Simulation summary

crystal  space group  functional  average volume per atom [A^3/atom]
cubic intermetallic MgLaScIn  #216  DFT-PBEsol  25.6
monoclinic HgIn2SnI4 (mercury indium tin iodide)  #12  r2SCAN+SOC  38.1